{"compound": "gaseous Fe(CO)2(NO)⁻", "system": "singlet, anion of: dicarbonyl(nitrosyl)iron", "method": "PBE0-D3(BJ)//ωB97X-D3(BJ)", "remark": "the triplet is spin-contaminated, so the true gap may differ much; a ground state's spin is unsure", "triplet energy relative to the singlet (without ZPE) [eV]": 0.20}
{"compound": "gaseous Zn(EtCp)⁺", "system": "singlet, cation of: (ethylcyclopentadienyl)zinc", "method": "PBE0-D3(BJ)//ωB97X-D3(BJ)", "triplet energy relative to the singlet (without ZPE) [eV]": 0.19}